Computed values

LAK gives Au2Sb (Fm-3m, #225) a calculated band gap of 0.00 eV.
RS-DDH gives AlAs (P42/mnm, #136) a calculated band gap of 2.02 eV. In experiments on AlAs (F-43m), the band gap is 2.17 eV (298 K).
HSE06 gives BaZn2Pb3S6 (C2/m, #12) a calculated band gap of 1.57 eV.
r2SCAN predicts that K4BeBi2 (R-3m, #166) has a calculated band gap of 0.96 eV.
GW (G0W0 from r2SCAN) gives rock-salt MgTe (at 0.5 GPa) a calculated band gap of 1.53 eV. Experimentally, MgTe (zincblende, F-43m) at ambient pressure has a band gap of 3.4 eV (direct, low temperature).
DSH predicts that Cs2NaLiTe2 (P-4m2, #115) has a calculated band gap of 3.81 eV.
HSE06 gives Mg5O2Te3 (I-4m2, #119) a calculated band gap of 2.03 eV.
HSE06 predicts that SrMgZn2 (R3m, #160) has a calculated band gap of 0.00 eV.
HSE12s gives Ca3Al2Se6 (R3) a calculated band gap of 2.49 eV.
MN12-SX predicts that C4BiSbO6 (Cm, #8) has a calculated band gap of 3.57 eV.
HSE06 predicts that InB2As3 (Imm2) has a calculated band gap of 0.70 eV.
HSE06 gives Nb4Rh4Sn3Sb (P-43m) (-0.5% biaxial strain in the (111) plane) a calculated band gap of 0.00 eV.